First-principles data

When rhombohedral arsenic (P = 2 GPa, initial space group C2/m) is calculated with r²SCAN+rVV10 (remark: doubtful: it includes the strain energy of another functional's geometry), the enthalpy difference with respect to the Cmce structure is -39.89 meV per atom. When rhombohedral NaMoO3 (space group No. 167) is calculated with PET-OMat-S (machine-learned potential), the average volume per atom is 11.8 Å³/atom. When a free-standing 2D crystal of GeSb2SeTe3 (uniaxial strain ε_xx = +1%, x ∥ shortest lattice vector) is calculated with CHGNet 0.3.0 (machine-learned potential), the energy relative to the unstrained structure is 0.081 meV per atom and the uniaxial stress (tension positive) is 0.135 N/m. When trigonal CoPt3Cu2 (space group No. 156) (biaxially strained by -3% in the (11-20) plane) is calculated with GGA-PBEsol, the computed energy band gap is 0.00 eV. We ran GGA-PBE on tetragonal ordered LiTa0.5Nb0.5O3 (space group No. 99) and found that its computed minimum direct band gap is 2.659 eV. We ran GGA-PBEsol on a free-standing 2D crystal of GeSc2Se2Te2 (remark: doubtful) and found that its E_vac − E_F is 5.14 eV. We ran HSE06@PBE on tetragonal ordered BaSn0.5Ge0.5F4 (space group No. 99) and found that its computed energy band gap is 4.47 eV. When monoclinic IrPtSi2 (space group No. 11) (biaxially strained by -2.4% in the (001) plane) is calculated with r2SCAN meta-GGA, the electronic density of states near the Fermi level (within about 0.2 eV) is 0.122 states/eV per atom.